Computed values

When the lanthanum iridium platinum silicide LaIrPt2Si (P4mm) is calculated with r²SCAN, the electron-phonon resistivity at 300 K is 13.4 uOhm cm.
When the Y-Rh-Au compound Y5RhAu9 (Cm) is calculated with PBEsol, the electron-phonon resistivity at 300 K is 24.9 uOhm cm.
When K2Ag2Au (Immm) is calculated with r²SCAN, the electron-phonon resistivity at 300 K is 15.1 uOhm cm.
We ran r²SCAN on Li3B2C6 (P6/mmm) and found that its electron-phonon resistivity at 300 K is 8.4 uOhm cm.
In the lab, Zr0.5Nb0.5C (alloy, Fm-3m) shows a resistivity of 68 μΩ cm (before irradiation). When ZrNbC2 (P4/nmm) is calculated with PBEsol, the electron-phonon resistivity at 300 K is 32.5 uOhm cm.
We ran r²SCAN on the cesium potassium bromide CsK8Br (I4/mmm) (remark: relaxed again to a volume 8% larger than its try's) and found that its electron-phonon resistivity at 300 K is 9.6 uOhm cm.
When the zirconium aluminum carbide Zr5Al3C7 (P3m1) is calculated with PBEsol, the electron-phonon resistivity at 300 K is 26.9 uOhm cm.
We ran r²SCAN on the titanium silver gold carbide Ti3Ag5Au2C2 (P-3m1) and found that its electron-phonon resistivity at 300 K is 10.7 uOhm cm.